DFT results

Na2ZnS2 in Ibam, #72, (101) surface, top layer Na, then S, from the bulk band edges; DFT-r2SCAN; VBM depth below vacuum 5.56 eV
Mg2TeSe in Cm, #8, Se monovacancy, Wyckoff site 2a, x = 0.93, y = 0, z = 0.29; r2SCAN+rVV10 with HSE06 band edges (remark: further charges may be stable); zero-phonon transition energy for hole capture by the q = +1 defect 1.51 eV; E_rel (h⁺ capture at q = +1) 1.19 eV; average phonon energy ⟨ħω⟩ for hole trapping at a defect of charge +1 19 meV; lower limit on the Huang–Rhys factor for hole capture by a center of charge +1 61.5; classical energy barrier for hole capture by multiphonon emission at charge +1 0.02 eV
Sc2Si9B36C in Cm, #8, (110) surface, top layer SiB2, then 2 B; DFT-r2SCAN; vacuum work function 5.00 eV
Ag2CuSnSe4 in I-4, #82, (110) surface, top layer Se, then AgSn; r2SCAN+rVV10; vacuum work function 5.40 eV
Mn0.75Hf0.25B2 in P6/mmm, #191, random alloy; DFT-r2SCAN; energy of mixing 81.3 meV atom⁻¹; interaction parameter Ω 1.300 eV per shared site; crystal density 6.90 g cm⁻³; relative volume deviation from Vegard's law 3.2 %
MgMnSe2 in P-4m2, #115, (001) surface, top layer half a layer of Mg, then Se; r2SCAN+rVV10; local magnetic moment of the topmost Mn atoms 4.14 μB
NaPrTiO4 in P4/nmm, (101) surface, ending in O over Pr; DFT-r2SCAN; E_surf 1.03 J m-2
zinc-blende AlAs in F-43m, Ti on Al's site; r2SCAN with HSE06 band edges; spectral width of the emission at T = 300 K (e⁻ capture, initial q = +1) 0.23 eV